According to DFT (r2SCAN), ZrVPt₆ (P4/mmm, tetragonal) has a resistivity times mean free path along worst axis of 19.8 ×10⁻¹⁶ Ω m² and a spin polarisation of current of 10 %.
At the DFT (r2SCAN) level, Ce₃Nd₅N₈ (R3̄m, rhombohedral) shows a resistivity times mean free path along worst axis of 42.2 ×10⁻¹⁶ Ω m².
At the DFT (r2SCAN) level, Sc4GeAs2P (P2/m) shows a resistivity times mean free path along worst axis of 35.7 ×10⁻¹⁶ Ω m².
At the DFT (r2SCAN) level, YScNi (P21/m) shows a resistivity times mean free path along worst axis of 38.5 ×10⁻¹⁶ Ω m².
According to DFT (r2SCAN), Ni₇Pt₅ (C2/m, monoclinic) has a resistivity times mean free path along worst axis of 12.2 ×10⁻¹⁶ Ω m² and a spin polarisation of current of 17 %.
According to DFT (r2SCAN), Mg₅HfAu₆ (Immm, orthorhombic) has a resistivity times mean free path along worst axis of 17.8 ×10⁻¹⁶ Ω m².
According to DFT (r2SCAN), Ti₃Ru₄Ga (R3̄m, rhombohedral) has a resistivity times mean free path along worst axis of 15.1 ×10⁻¹⁶ Ω m².
According to DFT (r2SCAN), Sr2Rh3IrSb4 (P-4m2) has a resistivity times mean free path along worst axis of 63.3 ×10⁻¹⁶ Ω m².
At the DFT (r2SCAN) level, V3Mo2B6 (Cmmm) shows a resistivity times mean free path along worst axis of 13.6 ×10⁻¹⁶ Ω m².
At the r²SCAN+U level, CuPdRh₂O₆ (Cmmm, orthorhombic) shows a resistivity times mean free path along worst axis of 161 ×10⁻¹⁶ Ω m² and a spin polarisation of current of -10 %.
At the DFT (r2SCAN) level, Hf₂RhGa₂ (C2/m, monoclinic) shows a resistivity times mean free path along worst axis of 32.9 ×10⁻¹⁶ Ω m².
At the DFT (r2SCAN) level, ScZnGa (P63/mmc) shows a resistivity times mean free path along worst axis of 14.6 ×10⁻¹⁶ Ω m².
At the DFT (r2SCAN) level, Sc₄Ni₂PdZn (R3̄m, rhombohedral) shows a resistivity times mean free path along worst axis of 11.4 ×10⁻¹⁶ Ω m².
According to DFT (r2SCAN), ScCu₅Sn₂ (P4/mmm, tetragonal) has a resistivity times mean free path along worst axis of 14.6 ×10⁻¹⁶ Ω m².
According to DFT (r2SCAN), Eu2O2Te (I4/mmm) has a resistivity times mean free path along worst axis of 188 ×10⁻¹⁶ Ω m² and a spin polarisation of current of -4 %.
At the DFT (r2SCAN) level, LaAu11Zn (C2/m) shows a resistivity times mean free path along worst axis of 25.5 ×10⁻¹⁶ Ω m².
According to DFT (r2SCAN), Y2NiAg (Amm2) has a resistivity times mean free path along worst axis of 25.6 ×10⁻¹⁶ Ω m².
At the DFT (r2SCAN) level, Ba₃NiC₄ (C2/m, monoclinic) shows a resistivity times mean free path along worst axis of 44.4 ×10⁻¹⁶ Ω m².
According to DFT (r2SCAN), Ti₆InSi (P6̄m2, hexagonal) has a resistivity times mean free path along worst axis of 37.6 ×10⁻¹⁶ Ω m².
At the DFT (r2SCAN) level, Y₄PdGa₃ (Pmm2, orthorhombic) shows a resistivity times mean free path along worst axis of 62.9 ×10⁻¹⁶ Ω m² and a spin polarisation of current of 9 %.
At the DFT (r2SCAN) level, ZrFeZn₂ (Cmcm, orthorhombic) shows a resistivity times mean free path along worst axis of 20.1 ×10⁻¹⁶ Ω m².
According to DFT (r2SCAN), CaCu2Zn (P63/mmc) has a resistivity times mean free path along worst axis of 20.3 ×10⁻¹⁶ Ω m².
At the DFT (r2SCAN) level, Sr₃Mg₂Au₃In (Amm2, orthorhombic) shows a resistivity times mean free path along worst axis of 30.3 ×10⁻¹⁶ Ω m².
At the DFT (r2SCAN) level, Co₇Rh₃ (C2/m, monoclinic) shows a resistivity times mean free path along worst axis of 9.63 ×10⁻¹⁶ Ω m² and a spin polarisation of current of 28 %.